First-principles data

SevenNet-0+D3(BJ) (machine-learned potential) predicts that potassium rubidium tin oxide (KRbSn₂O₃) [R3̄m] (remark: doubtful: the cell and its end members may not have kept one structure) has a formation energy referenced to the R3̄m phases of Rb₂Sn₂O₃ and K₂Sn₂O₃ of 5.207 meV atom⁻¹.